{"compound": "α-cristobalite SiO2(101) with 4.9 single silanols per nm²", "system": "reaction O-H* + AlMe2(OiPr) → O-AlMe2* + iPrOH (first ligand exchange), 1.63 nm² cell", "method": "HSE06-D3(BJ)//r2SCAN+rVV10 with a ωB97M-V cluster correction", "remark": "r2SCAN+rVV10 missed its lab check on barriers", "activation energy E_a measured from the adsorbed state [eV]": 0.35, "relative energy of the TS (separated reactants = 0) [eV]": -1.27, "transition-state energy relative to the adsorbed products [eV]": 0.93, "overall kinetic barrier (largest E_later − E_earlier over all pairs of states, counting desorption) [eV]": 1.33}
{"compound": "F-passivated Si(111)", "system": "reaction H2(g) + F* → H* + HF(g) (exchange with a surface group; the two bonds swap partners) at a surface Si atom, cell cross-section 1.15 nm² parallel to the surface", "method": "HSE06-D3(BJ)//r2SCAN+rVV10 with a CCSD(T) cluster correction", "remark": "not checked against measurements", "E_a from the adsorbed state [eV]": 2.45, "saddle-point energy relative to the separated reactants [eV]": 2.41, "barrier for the back reaction of the adsorbed products [eV]": 1.75}
{"compound": "clean Si(001)-2×1", "system": "reaction Ge (adatom) + Si (top layer) → Ge (top layer) + Si (adatom) (an adatom's exchange into the top layer), 2.36 nm² cell", "method": "rev-vdW-DF2//r2SCAN+rVV10", "remark": "not checked against measurements; a bare dimer is flat rather than buckled in some state; a structure isn't fully relaxed; its electronic state is in doubt; the path was followed in a higher electronic state", "activation energy [eV]": 1.23, "barrier for the reverse reaction [eV]": 0.69}
{"compound": "otherwise H-terminated Ge(001)-(2×1)", "system": "reaction Si2H6(g) → Si2H5* + H* (dissociative adsorption) at the two atoms of one dimer (bare Ge and bare Ge), cell cross-section 2.56 nm² parallel to the surface", "method": "HSE06-D3(BJ)//r2SCAN+rVV10", "remark": "r2SCAN+rVV10 missed its lab check on barriers", "E_a from the adsorbed state [eV]": 0.56, "saddle-point energy relative to the separated reactants [eV]": -0.11, "barrier for the reverse reaction [eV]": 1.84, "effective energy barrier (largest climb from any state to any later state on the path) [eV]": 0.56}
{"compound": "amorphous Si3N4 with 4.3 NH2 and 4.3 NH per nm², carrying the product of Mo(cht)(CO)3 → Mo(cht)(CO)2* + CO", "system": "reaction Mo(cht)(CO)2* + H2 → Mo(cht)(CO)2(H2) (which leaves the surface), 1.16 nm² cell", "method": "HSE06-D3(BJ)//r2SCAN+rVV10", "remark": "not checked against measurements; a lower path may exist; its edge-sharing tetrahedra may be unusually reactive; one patch of a glass that a learned potential made; the slab has a lower form", "activation barrier relative to the adsorbed state [eV]": 1.05, "E_TS − E(separated reactants) [eV]": 0.96}
{"compound": "amorphous Al2O3 with 7.2 OH per nm²", "system": "reaction O-H* + Hf(NO3)4 → O-Hf(NO3)3* + HNO3, 1.11 nm² cell", "method": "optB88-vdW//r2SCAN+rVV10", "remark": "r2SCAN+rVV10 missed its lab check on barriers; includes a surface proton's move; one patch of a glass that a learned potential made; other bonds change too; the slab has a lower form", "activation barrier relative to the adsorbed state [eV]": 0.96}